Simulation summary

## ZrCu3Cs2F12 in R-3m, no. 166
r2SCAN+U results
magnetization M: 0.06 Bohr magnetons per atom

## Co12Fe4Y4B3C in P-6m2, no. 187
r²SCAN results
magnetization M: 0.00 Bohr magnetons per atom

## PuFr2I6 in Fm-3m, no. 225
r2SCAN+U results
magnetization M: 0.00 Bohr magnetons per atom

## IrNiMo2 in Pmm2, no. 25
r²SCAN results
magnetization M: 0.03 Bohr magnetons per atom